DFT results

When Ta$_{2}$Nb$_{2}$S$_{7}$Se [No. 156] is calculated with optB86b-vdW, the density of states within about 0.4 eV of the Fermi level is 0.512 states/eV per atom. We ran revTPSS on TiVRu$_{2}$ [No. 123] and found that its density of states within about 0.4 eV of the Fermi level is 1.159 states/eV per atom.